HSE06 predicts that an isolated sheet of SnPt₂S₂TeSe₃ (remark: doubtful: it includes the strain energy of another functional's geometry) has an E_mix (reference: SnPt₂S₂Se₄ and SnPt₂S₂Te₄ sheets of the same type) of 5.819 meV atom⁻¹.